{"formula": "Zr3RhN", "sg": "Cmcm", "xc": "r²SCAN+SOC", "density of states within about 0.2 eV of the Fermi level [states/eV per atom]": 0.541}
{"formula": "Ni2AuCu", "sg": "P4mm", "case": "(110) surface, 7.7 Å film", "xc": "hybrid DFT (HSE06)", "density of states within about 0.2 eV of the Fermi level [states/eV per atom]": 0.217, "spin polarisation near the Fermi level [%]": -7.45, "largest spin moment on one atom [μB]": 1.004}
{"formula": "SrMg2AuGa", "sg": "I4mm, No. 107", "xc": "DFT (PBEsol)", "density of states within about 0.2 eV of the Fermi level [states/eV per atom]": 0.620}
{"formula": "ThN", "case": "slab model of the (001) surface, thickness of about 13 Å, with substitution of the outermost Th by Sc", "xc": "hybrid DFT (HSE06)", "density of states within about 0.2 eV of the Fermi level [states/eV per atom]": 0.152}
{"formula": "Pd3In", "sg": "Pm-3m, No. 221", "case": "(311) face, t_film = 7.2 Å", "xc": "r²SCAN+SOC", "density of states within about 0.2 eV of the Fermi level [states/eV per atom]": 0.686}
{"formula": "ZrAu2", "sg": "I4/mmm, No. 139", "case": "(100) face, t_film = 8.9 Å", "xc": "DFT (PBEsol)", "density of states within about 0.2 eV of the Fermi level [states/eV per atom]": 0.772}
{"formula": "Ir4Ni", "sg": "I4/m", "case": "(100) surface, 6.0 Å film", "xc": "DFT (PBEsol)", "density of states within about 0.2 eV of the Fermi level [states/eV per atom]": 1.516}
{"formula": "Mg6MnGa2", "case": "(10-10) film, about 14 Å thick (on the ordered crystal's own axes)", "xc": "BEEF-vdW", "remark": "not the ground state", "density of states within about 0.2 eV of the Fermi level [states/eV per atom]": 0.598, "spin polarisation near the Fermi level [%]": -35.78, "largest spin moment on one atom [μB]": 3.359}